{"compound": "C₂N₂Se₂Sn", "space_group": "#2", "method": "mBJ", "effective mass of electrons [m₀]": 1.46}
{"compound": "O₃W", "space_group": "#113", "expt.": "O3W (P21/c): electron mass 0.9 m_e (298 K, approximate value)", "method": "mBJ", "remark": "doubtful", "effective mass of electrons [m₀]": 0.47}
{"compound": "Al2Ga2S5Se", "space_group": "C2", "system": "-1.5% biaxial strain in the (001) plane", "method": "r2SCAN meta-GGA", "effective mass of electrons [m₀]": 0.45}
{"compound": "Cs2NaSbO4", "space_group": "I-4", "method": "HSE06 hybrid DFT", "effective mass of electrons [m₀]": 0.44}
{"compound": "C₂Mg", "space_group": "#136", "system": "+0.75% (110) biaxial strain", "method": "rSCAN", "effective mass of electrons [m₀]": 0.43}
{"compound": "B₂CaF₈", "space_group": "#164", "system": "+1.6% (0001) biaxial strain", "method": "mBEEF", "effective mass of electrons [m₀]": 0.94}
{"compound": "H₃LiO₂", "space_group": "#12", "system": "-0.75% (001) biaxial strain", "method": "HSE06+D3", "effective mass of electrons [m₀]": 0.55}
{"compound": "Pb₄SrTe₅", "space_group": "#166", "system": "+0.8% (0001) biaxial strain", "method": "r2SCAN meta-GGA", "effective mass of electrons [m₀]": 0.20}
{"compound": "M-Nb2O5", "space_group": "I4/mmm", "expt.": "Nb2O5 (α): electron mass 4 m_e (oxygen-deficient, n-type, Seebeck effect)", "method": "r²SCAN+rVV10", "effective mass of electrons [m₀]": 0.52}
{"compound": "N", "space_group": "#12", "system": "external pressure of 2 GPa", "method": "HSE06+D3", "effective mass of electrons [m₀]": 1.61}
{"compound": "In2O3", "space_group": "Cmc21", "system": "+3% biaxial strain in the (001) plane", "expt.": "unstrained In2O3 (cubic, Ia-3): electron mass 0.3 m_e", "method": "HSE06 hybrid DFT", "effective mass of electrons [m₀]": 0.29}
{"compound": "Ac2O3", "space_group": "P-3m1", "system": "-3% biaxial strain in the (0001) plane", "method": "HSE06 hybrid DFT", "effective mass of electrons [m₀]": 0.31}
{"compound": "C₅H₃I₂N", "space_group": "#42", "system": "external pressure of 2 GPa", "method": "r²SCAN+D3(BJ)", "effective mass of electrons [m₀]": 0.75}
{"compound": "CoCsH₆Zn", "space_group": "#149", "system": "external pressure of 3 GPa", "method": "HSE06 hybrid DFT", "remark": "doubtful", "effective mass of electrons [m₀]": 0.85}
{"compound": "As₃Ga₇P₃Sb", "space_group": "#44", "method": "r2SCAN meta-GGA", "effective mass of electrons [m₀]": 0.09}
{"compound": "Ag₃PSe₄", "space_group": "#31", "system": "-0.8% (100) biaxial strain", "method": "DFT (PBEsol)", "effective mass of electrons [m₀]": 0.14}